Q: What does transition-state theory on ωB97M-V//r²SCAN+rVV10 give for tetrakis(ethylmethylamido)hafnium adsorbed on SiOCH, modeled as methylated amorphous SiO₂ with 2.8 Si-CH₃ and 1.4 OH per nm² (1.45 nm² cell) (remark: not checked against measurements; one patch of a glass that a learned potential made; the slab may have a lower form)?
A: The Arrhenius activation energy of molecular desorption (250 °C) is 1.03 eV, the log10 of the rate constant of molecular desorption in s⁻¹ (150 °C) is 8.1, the log10 of the rate constant of molecular desorption in s⁻¹ (250 °C) is 10.5, the log10 of the rate constant of molecular desorption in s⁻¹ (350 °C) is 12.0 and the log10 of the rate constant of molecular desorption in s⁻¹ (450 °C) is 13.2.